| Crystal | observed | Method | Result |
|---|---|---|---|
| cubic SrO(100) on cubic Ge(100) | - | r2SCAN+rVV10 with HSE06 band edges | barrier height for holes going from SrO to Ge -2.44 eV; barrier height for electrons going from Ge to SrO 1.66 eV |
| Fm-3m NaF(100) on I4/mmm Ca4P2O(001) | - | r2SCAN+rVV10 with HSE06 band edges | barrier height for holes going from NaF to Ca₄P₂O -5.70 eV; barrier height for electrons going from Ca₄P₂O to NaF 1.10 eV |
| cubic KBr(100) on orthorhombic Rb₂S₅(001) | - | r2SCAN+rVV10 with HSE06 band edges | barrier height for holes going from KBr to Rb₂S₅ -1.39 eV; barrier height for electrons going from Rb₂S₅ to KBr 1.37 eV |
| Fm-3m KF(100) on Cmce Bi2TeO6(010) | - | r2SCAN+rVV10 with HSE06 band edges | barrier height for holes going from KF to Bi₂TeO₆ -2.42 eV; barrier height for electrons going from Bi₂TeO₆ to KF 3.02 eV |
| Fm-3m NaCl(100) on F-43m CuBr(100) | - | r2SCAN+rVV10 with HSE06 band edges | barrier height for holes going from NaCl to CuBr -3.03 eV; barrier height for electrons going from CuBr to NaCl 1.47 eV |
| orthorhombic perovskite NaMgF₃(101) on cubic Lu₂O₃(100) | - | r2SCAN+rVV10 with HSE06 band edges | barrier height for holes going from NaMgF₃ to Lu₂O₃ -3.88 eV; barrier height for electrons going from Lu₂O₃ to NaMgF₃ 0.0146 eV |
| P-4m2 InGaAs2(100) [zincblende (110)] on P-3m1 Mg3Sb2(0001) | - | r2SCAN+rVV10 with HSE06 band edges | barrier height for holes going from InGaAs₂ to Mg₃Sb₂ -0.0116 eV; barrier height for electrons going from Mg₃Sb₂ to InGaAs₂ 0.0299 eV |
| I4/mmm SrO2(001) on P4mm BaTiO3(100) | - | r2SCAN+rVV10 with HSE06 band edges | barrier height for holes going from SrO₂ to BaTiO₃ 0.708 eV; barrier height for electrons going from BaTiO₃ to SrO₂ 2.13 eV |
| trigonal SnS₂(0001) on rhombohedral GeSb₂Te₄(0001) | - | r2SCAN+rVV10 with HSE06 band edges | barrier height for holes going from SnS₂ to GeSb₂Te₄ -2.17 eV; barrier height for electrons going from GeSb₂Te₄ to SnS₂ -0.118 eV |
| cubic NaF(100) on tetragonal ScVO₄(110) | - | r2SCAN+rVV10 with HSE06 band edges | barrier height for holes going from NaF to ScVO₄ -2.03 eV; barrier height for electrons going from ScVO₄ to NaF 2.67 eV |
| Fm-3m NaI(110) on R-3m Ba3V2O8(01-12) | - | r2SCAN+rVV10 with HSE06 band edges | barrier height for holes going from NaI to Ba₃V₂O₈ 1.29 eV; barrier height for electrons going from Ba₃V₂O₈ to NaI 0.419 eV |
| Fm-3m LiF(100) on F-43m TiNiSn(100) | - | r2SCAN+rVV10 with HSE06 band edges | barrier height for holes going from LiF to TiNiSn -5.99 eV; barrier height for electrons going from TiNiSn to LiF 5.26 eV |
| cubic SrZrO₃(110) on rhombohedral Sr₂NBr(10-14) | - | r2SCAN+rVV10 with HSE06 band edges | barrier height for holes going from SrZrO₃ to Sr₂NBr -2.85 eV; barrier height for electrons going from Sr₂NBr to SrZrO₃ -0.878 eV |
| cubic Si(100) on orthorhombic RuP₂(101) | - | r2SCAN+rVV10 with HSE06 band edges | barrier height for holes going from Si to RuP₂ 0.286 eV; barrier height for electrons going from RuP₂ to Si 0.356 eV |
| cubic NaCl(100) on defect chalcopyrite ZnIn₂Te₄(100) | - | r2SCAN+rVV10 with HSE06 band edges | barrier height for holes going from NaCl to ZnIn₂Te₄ -1.85 eV; barrier height for electrons going from ZnIn₂Te₄ to NaCl 3.39 eV |
| P-3m1 MgCl2(0001) on I4/mmm K2HgO2(110) | - | r2SCAN+rVV10 with HSE06 band edges | barrier height for holes going from MgCl₂ to K₂HgO₂ -3.93 eV; barrier height for electrons going from K₂HgO₂ to MgCl₂ -0.212 eV |
| tetragonal RbN₃(001) on cubic CdSe(100) | - | r2SCAN+rVV10 with HSE06 band edges | barrier height for holes going from RbN₃ to CdSe -0.678 eV; barrier height for electrons going from CdSe to RbN₃ 3.49 eV |
| cubic KMgF₃(110) on trigonal Si₃N₄(10-10) | - | r2SCAN+rVV10 with HSE06 band edges | barrier height for holes going from KMgF₃ to Si₃N₄ -3.85 eV; barrier height for electrons going from Si₃N₄ to KMgF₃ -0.199 eV |
| F-43m CdS(110) on Fd-3m Y2Ti2O7(110) | - | r2SCAN+rVV10 with HSE06 band edges | barrier height for holes going from CdS to Y₂Ti₂O₇ 1.41 eV; barrier height for electrons going from Y₂Ti₂O₇ to CdS -0.978 eV |
| Fm-3m LiBr(100) on Pm-3m LaAlO3(100) | - | r2SCAN+rVV10 with HSE06 band edges | barrier height for holes going from LiBr to LaAlO₃ 0.537 eV; barrier height for electrons going from LaAlO₃ to LiBr 1.80 eV |
| trigonal CaZn₂P₂(0001) on trigonal SrZn₂P₂(0001) | - | r2SCAN+rVV10 with HSE06 band edges | barrier height for holes going from CaZn₂P₂ to SrZn₂P₂ 0.138 eV; barrier height for electrons going from SrZn₂P₂ to CaZn₂P₂ 0.189 eV |
| rock-salt KF(100) on spinel MgSc₂S₄(110), coincidence cell 2 | - | r2SCAN+rVV10 with HSE06 band edges | barrier height for holes going from KF to MgSc₂S₄ -2.39 eV; barrier height for electrons going from MgSc₂S₄ to KF 3.40 eV |
| F-43m GaAs(111)A on R-3c Al2O3(0001), fit 2 | the interface of GaAs with Al2O3: valence band offset 3.67 eV (GaAs's edge is the higher, film, HR-XPS core-level), conduction band offset 2.09 eV (Al2O3's edge is the higher, (100) face, ALD film on S-passivated n-GaAs, XPS and energy loss) | r2SCAN+rVV10 with HSE06 band edges | barrier height for holes going from GaAs to Al₂O₃ 4.27 eV; barrier height for electrons going from Al₂O₃ to GaAs -2.62 eV |
| F-43m AlAs(100) on F-43m BN(100), fit 2 | - | r2SCAN+rVV10 with HSE06 band edges | barrier height for holes going from AlAs to BN 2.17 eV; barrier height for electrons going from BN to AlAs -1.64 eV |